DFT results

Crystal & Symmetry & Case & Method & Remark & Result \\
\hline
Sc4SbTe3 & Cmmm & - & r2SCAN & - & density of states N(E) averaged over approximately E$_F$ ± 0.4 eV 0.674 states/eV per atom \\
MgH$_6$Cu$_3$O$_6$Cl$_2$ & P$\bar{3}$m1, no. 164 & neutral magnesium-on-copper antisite (MgCu), simulation box of 36 atoms & N12 & - & M$_{tot}$ per cell 4.999 Bohr magnetons; largest single-site spin moment (m$_{max}$) 0.580 Bohr magnetons \\
Cs$_2$CaCdI$_6$ & P$\bar{3}$m1, no. 164 & - & PBEsol & - & mean atomic volume 42.4 Å^3/atom \\
PuBr3-type NdBr$_3$ & - & 2D sheet, 2 ML & rVV10 & - & magnetic moment 0.75 Bohr magnetons per atom \\
CoSn & - & (10$\bar{1}$0)-oriented slab, t ≈ 10 Å, outermost Sn atoms replaced with Pb & HSE06 & doubtful: the result may owe much to the strain of another method's geometry & density of states N(E) averaged over approximately E$_F$ ± 0.2 eV 0.272 states/eV per atom \\
Pt$_6$PdSn & P4/mmm, no. 123 & - & optB86b-vdW & - & density of states N(E) averaged over approximately E$_F$ ± 0.4 eV 1.014 states/eV per atom \\
Hf$_3$Fe$_2$In & P4/mmm, no. 123 & - & r2SCAN & - & density of states N(E) averaged over approximately E$_F$ ± 0.2 eV 0.547 states/eV per atom \\
NaInGe$_2$O$_6$ pyroxene & - & - & PBEsol+D3(BJ) & - & computed maximum gap around the Fermi energy 2.612 eV; computed energy of the lowest unoccupied state relative to the highest occupied state 2.612 eV \\
B$_2$AsP & P$\bar{4}$m2, no. 115 & - & HSE06 & - & computed VBM–CBM gap 1.80 eV \\
Y2Fe2CSi2 & C2/m & neutral Y vacancy, 28-atom cell & r2SCAN & - & maximum host-atom displacement Δr$_{max}$ 0.166 Å \\
ScBi$_2$S$_4$Cl & C2/m, no. 12 & (0 1 0) face, 5.9 Å thick film & r2SCAN+D3(BJ)-ATM & - & valence band maximum below the vacuum level 5.67 eV \\
ordered MoAs$_{0.25}$P$_{1.75}$ & P1, no. 1 & - & r2SCAN & - & mean atomic volume 15.0 Å^3/atom \\
ZrNbGa & I4/mmm, no. 139 & (1 0 0) face, 9.6 Å thick film & LDA & - & work function φ 3.97 eV \\
ordered In$_{0.625}$Al$_{0.375}$As & Pm, no. 6 & neutral vacant indium site (VIn) (site 2 of 5), simulation box of 32 atoms & MS-B86bl & - & largest single-site spin moment (m$_{max}$) 0.285 Bohr magnetons \\
Ag$_5$ZnIn & P4/mmm, no. 123 & neutral vacant silver site (VAg) (11-fold site), simulation box of 28 atoms & r2SCAN & - & average outward movement of the atoms coordinating the defect site -0.037 Å; maximum host-atom displacement Δr$_{max}$ 0.192 Å \\
Sc$_3$SnN$_2$ & P6$_3$/mmc, no. 194 & oxygen-on-nitrogen substitution (ON), 1 out of 12 & SG4 & - & density of states N(E) averaged over approximately E$_F$ ± 0.4 eV 0.272 states/eV per atom \\
Mg$_{12}$AuIn$_3$ & P4/mmm, no. 123 & neutral gold-on-magnesium antisite (AuMg) (site 2 of 5), simulation box of 32 atoms & PBEsol & doubtful & density of states N(E) averaged over approximately E$_F$ ± 0.4 eV 0.422 states/eV per atom \\
Bi$_2$Se$_2$Te & - & 2D sheet & LDA & doubtful & valence band maximum below the vacuum level 5.69 eV \\
NaLi2CrO4 & I-42m & neutral Cr vacancy, 32-atom cell, from the pure elements & r2SCAN & - & formation enthalpy 11.90 eV \\
Rb$_2$HOBr & P2$_1$/m, no. 11 & (0 1 0) face, 8.8 Å thick film & HSE06 & - & computed VBM–CBM gap 4.59 eV \\
TlCr5S8 & C2/m & neutral Cr vacancy (site 3 of 3), 28-atom cell & SCAN+rVV10 & not the ground state & M$_{tot}$ per cell 24 Bohr magnetons; largest single-site spin moment (m$_{max}$) 2.947 Bohr magnetons \\
LaYGa2Al2 & P-3m1 & (11-20) surface, 4.3 Å film & PBEsol & - & surface energy σ 1.25 J/m² \\
Sr$_2$ZnSeO$_6$ & Fm$\bar{3}$m, no. 225 & - & MACE-MPA-0 (machine-learned potential) & - & mean atomic volume 12.2 Å^3/atom \\
Cu$_2$Al$_3$ & P$\bar{3}$m1, no. 164 & lithium-on-aluminum substitution (LiAl) (6-fold site), 1 out of 18 & LDA & - & density of states N(E) averaged over approximately E$_F$ ± 0.4 eV 0.254 states/eV per atom \\
BaFeSi$_3$ & I4mm, no. 107 & (1 0 0) face, 8.5 Å thick film & HSE06 & - & density of states N(E) averaged over approximately E$_F$ ± 0.2 eV 0.199 states/eV per atom; degree of spin polarisation around E$_F$ 21.28 %; largest single-site spin moment (m$_{max}$) 2.788 Bohr magnetons \\
ordered In$_{0.375}$Ga$_{0.625}$Se$_{0.5}$S$_{0.5}$ & P1, no. 1 & - & HSE06+D3(BJ) & - & computed maximum gap around the Fermi energy 1.363 eV; computed energy of the lowest unoccupied state relative to the highest occupied state 1.363 eV \\
TaNb$_2$C$_3$ & P4/nmm, no. 129 & (1 0 0) face, 9.4 Å thick film & SG4 & doubtful: it includes the strain energy of another functional's geometry & surface energy σ 3.48 J/m² \\
CdZn$_2$Te$_3$ & C222$_1$, no. 20 & - & r2SCAN & - & unit-cell edge length a 6.279 Å; unit-cell parameter b 18.72 Å; lattice parameter c 6.258 Å \\
6R-TaS$_2$ & - & silicon-on-sulfur substitution (SiS) (site 3 of 4), 1 out of 16 & vdW-DF-C09 & doubtful: it includes the strain energy of another functional's geometry & substitutional energy 3.90 eV \\
AuAgS$_4$ & P2/c, no. 13 & - & r2SCANh & - & computed maximum gap around the Fermi energy 1.066 eV; computed energy of the lowest unoccupied state relative to the highest occupied state 1.066 eV \\
WNi2Cu & P4/mmm & - & SevenNet-l3i5 (machine-learned potential) & - & isotropic shear modulus μ (Hill approximation) 76.04 GPa; Young's modulus E in the Hill approximation 207.4 GPa; second-order elastic constant C$_{11}$ 402.8 GPa; second-order elastic constant C$_{12}$ 213.1 GPa; second-order elastic constant C$_{13}$ 218.9 GPa; second-order elastic constant C$_{33}$ 255.2 GPa \\
Hf2Zr3TiIn2 & Fmmm & - & PBEsol & - & mean atomic volume 20.5 Å^3/atom \\